With PET-OMat-S (machine-learned potential), we obtain for tetragonal NiRu2Lu3 (space group P4/mmm) an elastic stiffness c44 of 38.64 GPa, a ν (Hill average) of 0.306, a longitudinal sound speed in the polycrystalline material of 3.897 km/s, an aggregate shear-wave velocity VS of 2.058 km/s and a Debye temperature from elastic constants of 260.2 K. With r2SCAN, we obtain for cubic Ni6CoFe (space group Fm-3m) an elastic stiffness c44 of 148.2 GPa, a max. atomic spin moment ms of 3.212 μB, a ν (Hill average) of 0.285, a longitudinal sound speed in the polycrystalline material of 6.314 km/s, an aggregate shear-wave velocity VS of 3.463 km/s and a Debye temperature from elastic constants of 520.8 K. Calculations on hexagonal CaBaAs2 (space group P-6m2) with PBEsol yield an elastic stiffness c44 of 28.77 GPa, a ν (Hill average) of 0.263, a longitudinal sound speed in the polycrystalline material of 4.106 km/s, an aggregate shear-wave velocity VS of 2.330 km/s and a Debye temperature from elastic constants of 247.2 K. Calculations on Ti5Zn4Al (space group P4/mmm) with PET-OMat-S (machine-learned potential) yield an elastic stiffness c44 of 93.78 GPa and a ν (Hill average) of 0.307. Calculations on tetragonal AgCoZr4 (space group P4/mcc) with EAM (force field) yield an elastic stiffness c44 of 35.08 GPa, a ν (Hill average) of 0.404, a longitudinal sound speed in the polycrystalline material of 4.385 km/s, an aggregate shear-wave velocity VS of 1.761 km/s and a Debye temperature from elastic constants of 219.1 K. With PET-MAD-S 1.6 (machine-learned potential), we obtain for tetragonal Rh3Ir5 (space group P4/mmm) an elastic stiffness c44 of 209.1 GPa and a ν (Hill average) of 0.231. With PET-OMAD-S (machine-learned potential), we obtain for rhombohedral Al4Cu (space group R-3m) an elastic stiffness c44 of 26.78 GPa, a ν (Hill average) of 0.336, a longitudinal sound speed in the polycrystalline material of 5.616 km/s, an aggregate shear-wave velocity VS of 2.794 km/s and a Debye temperature from elastic constants of 378.4 K. Calculations on tetragonal aluminum nitride (AlN) (space group P42/mnm) with PET-MAD-S 1.6 (machine-learned potential) yield an elastic stiffness c44 of 108.2 GPa, a ν (Hill average) of 0.263, an estimated Vickers hardness (empirical correlation) of 15.64 GPa, a longitudinal sound speed in the polycrystalline material of 10.13 km/s, an aggregate shear-wave velocity VS of 5.740 km/s and a Debye temperature from elastic constants of 859.1 K. When AlN (P63mc) is measured, the Poisson's ratio is 0.24 (ceramic), the Knoop hardness is 1200 kgf/mm² (ceramic, 100 g load), the longitudinal speed of sound is 11 km/s and the transverse speed of sound is 6360 m/s, or 6.36 km/s. When AlN (wurtzite, P63mc) is measured, the Debye temperature is 950 K (0 K, calorimetric). With SevenNet-0 (machine-learned potential), we obtain for rhombohedral AlFeMnMoV (space group R3m) an elastic stiffness c44 of 26.67 GPa, a ν (Hill average) of 0.393, a longitudinal sound speed in the polycrystalline material of 5.454 km/s, an aggregate shear-wave velocity VS of 2.286 km/s and a Debye temperature from elastic constants of 328.0 K. Calculations on SrLaBiZrO6 (space group R3) with SevenNet-l3i5 (machine-learned potential) yield an elastic stiffness c44 of 33.27 GPa, a highest Γ-point phonon frequency of the simulation cell of 591.3 1/cm, a mixing energy relative to SrBi2ZrO6 and SrLa2ZrO6 in the R3 structure of -7.726 meV/atom, a ν (Hill average) of 0.306, a longitudinal sound speed in the polycrystalline material of 4.478 km/s and an aggregate shear-wave velocity VS of 2.368 km/s. Calculations on rhombohedral GaCdSbSe (space group R3m) with PET-OMAD-S (machine-learned potential) yield an elastic stiffness c44 of 17.52 GPa, a ν (Hill average) of 0.311, a longitudinal sound speed in the polycrystalline material of 3.684 km/s, an aggregate shear-wave velocity VS of 1.928 km/s and a Debye temperature from elastic constants of 210.7 K. Calculations on tetragonal AlRh2Mo (space group P4/mmm) with MACE-MPA-0 (machine-learned potential) yield an elastic stiffness c44 of 142.0 GPa, a ν (Hill average) of 0.279, a longitudinal sound speed in the polycrystalline material of 6.537 km/s, an aggregate shear-wave velocity VS of 3.617 km/s and a Debye temperature from elastic constants of 496.4 K. Calculations on tetragonal AlZnY2 (space group P4/mmm) with SevenNet-l3i5 (machine-learned potential) yield an elastic stiffness c44 of 33.98 GPa, a ν (Hill average) of 0.350, a longitudinal sound speed in the polycrystalline material of 4.372 km/s, an aggregate shear-wave velocity VS of 2.100 km/s and a Debye temperature from elastic constants of 246.3 K. With PET-OMat-S (machine-learned potential), we obtain for rhombohedral Bi2CuKCs4 (space group R-3m) an elastic stiffness c44 of 3.55 GPa, a highest Γ-point phonon frequency of the simulation cell of 189.3 1/cm, a mixing energy relative to Cs5CuBi2 and K5CuBi2 in the R-3m structure of 23.82 meV/atom, a ν (Hill average) of 0.357, a longitudinal sound speed in the polycrystalline material of 1.820 km/s and an aggregate shear-wave velocity VS of 0.858 km/s. With PET-OMat-S (machine-learned potential), we obtain for Ta5Rh4Pd (space group P4/mmm) an elastic stiffness c44 of 101.7 GPa, a ν (Hill average) of 0.362, a longitudinal sound speed in the polycrystalline material of 4.567 km/s, an aggregate shear-wave velocity VS of 2.123 km/s and a Debye temperature from elastic constants of 282.4 K. With MACE-MPA-0 (machine-learned potential), we obtain for tetragonal AlZnIr2 (space group P4/mmm) an elastic stiffness c44 of 126.6 GPa, a ν (Hill average) of 0.293, a longitudinal sound speed in the polycrystalline material of 5.150 km/s, an aggregate shear-wave velocity VS of 2.788 km/s and a Debye temperature from elastic constants of 386.6 K. Calculations on Zr4PtCu (space group I422) with PET-MAD-S 1.6 (machine-learned potential) yield an elastic stiffness c44 of 41.01 GPa, a ν (Hill average) of 0.385, a longitudinal sound speed in the polycrystalline material of 4.050 km/s, an aggregate shear-wave velocity VS of 1.754 km/s and a Debye temperature from elastic constants of 218.1 K. Calculations on tetragonal Ag2Rh4Sc2B (space group I4/mmm) with MACE-MPA-0 (machine-learned potential) yield an elastic stiffness c44 of 36.67 GPa, a ν (Hill average) of 0.359, a longitudinal sound speed in the polycrystalline material of 4.844 km/s, an aggregate shear-wave velocity VS of 2.271 km/s and a Debye temperature from elastic constants of 306.8 K. Calculations on Co2NiTe6 (space group P-31m) with LDA yield an elastic stiffness c44 of 27.34 GPa and a ν (Hill average) of 0.309. Calculations on rhombohedral Hg2Cd3SeTe4 (space group R3m) with Stillinger-Weber (force field) yield an elastic stiffness c44 of 17.05 GPa, a ν (Hill average) of 0.314, a longitudinal sound speed in the polycrystalline material of 3.209 km/s, an aggregate shear-wave velocity VS of 1.673 km/s and a Debye temperature from elastic constants of 174.4 K. With BEEF-vdW, we obtain for K5LiSb2 (space group R-3m) an elastic stiffness c44 of 1.27 GPa and a ν (Hill average) of 0.345. Calculations on rhombohedral Al2Ag2Co (space group R3m) with MACE-MPA-0 (machine-learned potential) yield an elastic stiffness c44 of 28.08 GPa, a ν (Hill average) of 0.341, a longitudinal sound speed in the polycrystalline material of 4.391 km/s, an aggregate shear-wave velocity VS of 2.158 km/s and a Debye temperature from elastic constants of 290.4 K. With SevenNet-0 (machine-learned potential), we obtain for rhombohedral Fe2La3Sb3O14 (space group R-3m) an elastic stiffness c44 of 57.83 GPa, a highest Γ-point phonon frequency of the simulation cell of 670.3 1/cm, a ν (Hill average) of 0.311, a longitudinal sound speed in the polycrystalline material of 6.031 km/s, an aggregate shear-wave velocity VS of 3.157 km/s and a Debye temperature from elastic constants of 440.4 K. Calculations on hexagonal Zn2Ag8SrBa (space group P-6m2) with MACE-MPA-0 (machine-learned potential) yield an elastic stiffness c44 of 19.14 GPa, a highest Γ-point phonon frequency of the simulation cell of 165.2 1/cm, a mixing energy relative to SrAg4Zn and BaAg4Zn in the P-6m2 structure of 0.507 meV/atom, a ν (Hill average) of 0.333, a longitudinal sound speed in the polycrystalline material of 3.189 km/s and an aggregate shear-wave velocity VS of 1.596 km/s.